fluorinated wurtzite ZnO(10-10), with 11.9 F per nm², surface Zn atom (bonded to 3 F and O, and to O of the adsorbate; 1.3 Å below the adsorbate-free surface's top heavy atom) beside intact adsorbed acetic acid, coverage 0.75 per nm² | PBEsol ΔSCF on r2SCAN+rVV10 geometries (remark: its lab check passed, but had no case like this; the surface is metastable, as it has a lower form) | Zn 2p3/2 chemical shift referenced to the substrate's own Zn 2p3/2 line 0.41 eV